First-principles data

We ran r2SCAN+rVV10 on NeLaOBr (P4/nmm) and found that its volume is 23.2 Å³/atom. When BaCs2Br4 (P-4) is calculated with r2SCAN+rVV10, the density is 4.44 g/cm³, the energy above competing phases is 23 meV/atom and the cohesive energy is 3.64 eV/atom. Measurements on BaCs2Br4 (phase not stated) find a density of 4.4 g/cm³ (Eu-doped).